First-principles data

formula	case	theory	remark	result
amorphous In-Ga-Zn-O (In:Ga:Zn = 4:2:3)	O atom (bonded to 4 In at 2.13 to 2.39 Å), quenched, defect-free, sample ID 3	HSE06 on r2SCAN geometries	such values missed their lab check; a learned potential made the glass	nuclear quadrupole coupling constant C_Q of ¹⁷O 3.36 MHz
amorphous In-Ga-Zn-O (In:Ga:Zn = 2:2:1)	O atom (bonded to 2 In and 1 Ga; 1.91 Å from the defect) at interstitial H (charge +1; as a hydroxyl; nearest metals In at 2.6 Å, Ga at 2.6 Å, In at 2.7 Å, Ga at 2.7 Å and Ga at 3.0 Å)	HSE06 on r2SCAN geometries	such values missed their lab check; a learned potential made the glass	nuclear quadrupole coupling constant C_Q of ¹⁷O 3.54 MHz
amorphous InGaZnO4	O atom (bonded to 1 In and 2 Zn at 1.89 to 2.05 Å), defect-free, quenched sample 1	HSE06 on r2SCAN geometries	such values missed their lab check; a learned potential made the glass; the sign means little, as η is near 1	nuclear quadrupole coupling constant C_Q of ¹⁷O -5.60 MHz
amorphous In-Ga-Zn-O (In:Ga:Zn = 3:1:1)	O atom (bonded to 4 In at 2.09 to 2.36 Å), quenched, defect-free, sample ID 4	r2SCAN	such values missed their lab check; a learned potential made the glass	nuclear quadrupole coupling constant C_Q of ¹⁷O 2.79 MHz; quadrupolar asymmetry parameter ηQ 0.83
amorphous In-Ga-Zn-O (In:Ga:Zn = 1:1:4)	O atom (bonded to 2 In and 1 Zn; to 2 In and 2 Zn without the defect; 2.25 Å from the defect) at interstitial H (charge -1; as H on metal; nearest metals Zn at 1.7 Å, In at 1.8 Å, Zn at 2.6 Å, Ga at 3.2 Å and Zn at 3.2 Å)	LAK on r2SCAN geometries	such values missed their lab check; a learned potential made the glass; usually not the lowest form at this charge; the sign means little, as η is near 1	nuclear quadrupole coupling constant C_Q of ¹⁷O 4.11 MHz
amorphous In-Ga-Zn-O (In:Ga:Zn = 2:1:2)	O atom (bonded to 3 In and 1 Zn at 1.98 to 2.27 Å), quenched, defect-free, sample ID 1	r2SCAN	such values missed their lab check; a learned potential made the glass	nuclear quadrupole coupling constant C_Q of ¹⁷O 1.28 MHz; quadrupolar asymmetry parameter ηQ 0.08
amorphous In-Ga-Zn-O (In:Ga:Zn = 1:1:2)	O atom (bonded to 2 In and 1 Ga; 3.02 Å from the defect) at interstitial H (charge -1; as a hydroxyl; nearest metals Zn at 2.5 Å, Zn at 2.6 Å, Ga at 2.9 Å, In at 3.4 Å and Ga at 3.5 Å)	r2SCAN	such values missed their lab check; a learned potential made the glass; metals trap two of the electrons, and in HSE06 such forms are almost never as stable as charge +1	nuclear quadrupole coupling constant C_Q of ¹⁷O 5.77 MHz; quadrupolar asymmetry parameter ηQ 0.11
amorphous In-Ga-Zn oxide (In:Ga:Zn = 3:2:1)	O atom (bonded to 2 In, 1 Ga and 1 Zn; 3.33 Å from the defect) at an O vacancy (charge +2; the missing O was bonded to 2 In and 1 Ga; nearest metals In at 2.2 Å, Ga at 2.3 Å, In at 2.6 Å, In at 3.0 Å and Ga at 3.4 Å)	r2SCAN	such values missed their lab check; a learned potential made the glass	nuclear quadrupole coupling constant C_Q of ¹⁷O 1.95 MHz; quadrupolar asymmetry parameter ηQ 0.64
amorphous In-Ga-Zn-O (In:Ga:Zn = 2:1:1)	O atom (bonded to 2 In, 1 Ga and 1 Zn; 3.96 Å from the defect) at interstitial H (charge -1; as H on metal; nearest metals Zn at 1.7 Å, Zn at 1.8 Å, In at 2.1 Å, In at 3.1 Å and In at 3.3 Å)	HSE06 on r2SCAN geometries	such values missed their lab check; a learned potential made the glass; usually not the lowest form at this charge	nuclear quadrupole coupling constant C_Q of ¹⁷O 3.92 MHz
amorphous oxide of Ga and Zn in the atomic ratio 5:1	O atom (bonded to 3 Ga; 2.85 Å from the defect) at an O vacancy holding two H (charge +2; as one H on metal and a hydroxyl; the missing O was bonded to 3 Ga; nearest metals Ga at 1.8 Å, Ga at 1.9 Å, Ga at 2.2 Å, Ga at 3.4 Å and Ga at 3.7 Å)	r2SCAN	such values missed their lab check; a learned potential made the glass	nuclear quadrupole coupling constant C_Q of ¹⁷O 4.88 MHz; quadrupolar asymmetry parameter ηQ 0.45
amorphous Ga2O3 (a-Ga2O3)	O atom (bonded to 3 Ga; 2.94 Å from the defect) at an O vacancy holding two H (charge +2; as one H on metal and a hydroxyl; the missing O was bonded to 3 Ga; nearest metals Ga at 1.8 Å, Ga at 1.9 Å, Ga at 2.2 Å, Ga at 2.8 Å and Ga at 2.9 Å)	LAK on r2SCAN geometries	such values missed their lab check; a learned potential made the glass	nuclear quadrupole coupling constant C_Q of ¹⁷O 5.92 MHz
amorphous In-Ga-Zn oxide (In:Ga:Zn = 2:1:3)	O atom (bonded to 1 In, 1 Ga and 1 Zn; 2.92 Å from the defect) at an O vacancy (charge 0; the missing O was bonded to 2 In, 1 Ga and 1 Zn; nearest metals In at 1.9 Å, In at 2.2 Å, Ga at 2.4 Å, Zn at 3.0 Å and Zn at 3.4 Å)	r2SCAN	such values missed their lab check; a learned potential made the glass; includes a lasting rearrangement of the glass	nuclear quadrupole coupling constant C_Q of ¹⁷O 4.57 MHz; quadrupolar asymmetry parameter ηQ 0.15
amorphous In-Ga-Zn-O (In:Ga:Zn = 3:1:2)	O atom (bonded to 2 In and 2 Zn; 3.55 Å from the defect) at interstitial H (charge -1; as H on metal; nearest metals Ga at 1.7 Å, In at 1.9 Å, Zn at 2.2 Å, Ga at 3.0 Å and In at 3.4 Å)	HSE06 on r2SCAN geometries	such values missed their lab check; a learned potential made the glass; the structure isn't a minimum in HSE06; usually not the lowest form at this charge	nuclear quadrupole coupling constant C_Q of ¹⁷O -1.09 MHz
amorphous oxide of In and Ga in the atomic ratio 1:1	O atom (bonded to 3 Ga; 3.34 Å from the defect) at an O vacancy holding two H (charge +2; as one H on metal and a hydroxyl; the missing O was bonded to 1 In and 2 Ga; nearest metals In at 2.0 Å, Ga at 2.2 Å, Ga at 2.2 Å, Ga at 3.2 Å and In at 3.3 Å)	LAK on r2SCAN geometries	such values missed their lab check; a learned potential made the glass; the structure isn't a minimum in HSE06	nuclear quadrupole coupling constant C_Q of ¹⁷O 5.58 MHz
amorphous oxide of In and Zn in the atomic ratio 1:3	O atom (neighbours Zn at 1.94 Å (which has 4 O), Zn at 1.98 Å (4 O), Zn at 1.99 Å (5 O), Zn at 2.15 Å (4 O); 3.55 Å from the defect) at an O vacancy (charge 0; the missing O was bonded to 4 Zn; nearest metals Zn at 1.5 Å, Zn at 1.9 Å, Zn at 2.2 Å, Zn at 2.3 Å and Zn at 3.3 Å)	HSE06 on r2SCAN geometries	such values missed their lab check; a learned potential made the glass; includes a lasting rearrangement of the glass	nuclear quadrupole coupling constant C_Q of ¹⁷O -2.99 MHz; quadrupolar asymmetry parameter ηQ 0.87
amorphous oxide of In and Zn in the atomic ratio 1:1	O atom (bonded to 2 In and 1 Zn; 3.34 Å from the defect) at interstitial H (charge +1; as a hydroxyl; nearest metals Zn at 2.5 Å, Zn at 2.5 Å, In at 2.8 Å, In at 2.9 Å and In at 3.1 Å)	r2SCAN	such values missed their lab check; a learned potential made the glass	nuclear quadrupole coupling constant C_Q of ¹⁷O 4.34 MHz; quadrupolar asymmetry parameter ηQ 0.62